Simulation summary

According to HSE06 on r2SCAN geometries, an H atom (neighbours Zn at 1.83 Å (which has 3 O), In at 2.00 Å (5 O), Zn at 2.21 Å (4 O); nearest O at 2.62 and 2.67 Å) at an O vacancy holding one H (charge -1; as H on metal; the missing O was bonded to 1 In, 1 Ga and 2 Zn; nearest metals Zn at 1.9 Å, Zn at 2.0 Å, Ga at 2.2 Å, In at 2.2 Å and Ga at 3.4 Å) in amorphous In-Ga-Zn oxide (In:Ga:Zn = 1:4:1) (remark: such values missed their lab check, which had only other elements; a learned potential made the glass; metals trap two of the electrons, and in HSE06 such forms are almost never as stable as charge +1; includes a lasting rearrangement of the glass) has a quadrupole coupling C_Q of ²H of 0.038 MHz and a field-gradient asymmetry η of 0.43.

According to LAK on r2SCAN geometries, an H atom (of a hydroxyl; nearest O at 0.987 and 1.99 Å; its O has Zn at 2.01 Å (which has 4 O), Zn at 2.02 Å (4 O), Zn at 2.03 Å (3 O)) at interstitial H (charge -1; as a hydroxyl; nearest metals Zn at 2.4 Å, Zn at 2.4 Å, Zn at 2.5 Å, Zn at 2.8 Å and In at 2.9 Å) in amorphous mixed oxide of indium, gallium and zinc in the atomic proportions 1:1:2 (remark: such values missed their lab check, which had only other elements; a learned potential made the glass; it may ionize in a larger cell; metals trap two of the electrons, and in HSE06 such forms are almost never as stable as charge +1; includes a lasting rearrangement of the glass) has a quadrupole coupling C_Q of ²H of 0.232 MHz and a field-gradient asymmetry η of 0.03.

At the HSE06 on r2SCAN geometries level, an H atom (of a hydroxyl; nearest O at 0.981 and 2.10 Å; its O has Zn at 2.04 Å (which has 4 O), In at 2.19 Å (5 O), In at 2.48 Å (6 O)) at interstitial H (charge -1; as a hydroxyl; nearest metals Zn at 2.6 Å, In at 2.7 Å, In at 3.0 Å, In at 3.1 Å and In at 3.1 Å) in amorphous mixed oxide of indium, gallium and zinc in the atomic proportions 2:1:1 (remark: such values missed their lab check, which had only other elements; a learned potential made the glass; metals trap two of the electrons, and in HSE06 such forms are almost never as stable as charge +1; includes a lasting rearrangement of the glass) shows a quadrupole coupling C_Q of ²H of 0.250 MHz and a field-gradient asymmetry η of 0.06.

At the r2SCAN level, an H atom (neighbours Ga at 1.54 Å (which has 3 O); nearest O at 2.56 and 2.58 Å) at interstitial H (charge -1; as H on metal; nearest metals Ga at 1.5 Å, Ga at 2.5 Å, Ga at 3.0 Å, Ga at 3.1 Å and Ga at 3.3 Å) in amorphous indium gallium oxide with an atomic In:Ga ratio of 1:2 (remark: such values missed their lab check, which had only other elements; a learned potential made the glass; usually not the lowest form at this charge) shows a quadrupole coupling C_Q of ²H of 0.082 MHz and a field-gradient asymmetry η of 0.04.